Calculated properties

- gaseous GeCl3(OAc), name: (acetato)trichlorogermane: binary-encounter-Bethe (BEB) theory on Hartree-Fock orbitals with an ωB97M-V threshold (remark: not checked against measurements) kiz (Maxwellian, Te = 2 eV) 1.7e-16 m³/s, kiz (Maxwellian, Te = 3 eV) 1.9e-15 m³/s, kiz (Maxwellian, Te = 5 eV) 1.6e-14 m³/s, kiz (Maxwellian, Te = 10 eV) 1e-13 m³/s
- gaseous Ir(CO)3(NO), name: tricarbonyl(nitrosyl)iridium: binary-encounter-Bethe (BEB) theory on Hartree-Fock orbitals with an ωB97M-V threshold (remark: not checked against measurements; Hartree-Fock's electronic state may differ from DFT's) 70 eV total electron ionisation (EI) cross-section 14.9 Å², 100 eV total electron ionisation (EI) cross-section 15.2 Å², 200 eV total electron ionisation (EI) cross-section 13.1 Å², 500 eV total electron ionisation (EI) cross-section 8.17 Å², 1000 eV total electron ionisation (EI) cross-section 5.09 Å²
- gaseous ZnCl2(PMe3)⁻, doublet, anion of: dichloro(trimethylphosphine)zinc: ωB97X-D3(BJ) Zn–Cl distance (center to ligand) 2.357 Å, r(Zn-P) 2.487 Å, Cl-Zn-Cl bond angle 114 deg, narrowest Cl–Zn–P angle 88 deg, widest angle at zinc between Zn–Cl and Zn–P bonds 89 deg
- hexagonal Ru in P6_3/mmc, Cr substituting for Ru at the I1 intrinsic stacking fault on (0001): r²SCAN (remark: not checked against measurements) ΔE_seg (site adjacent to the fault plane, nearest position, negative = segregation favored) -0.063 eV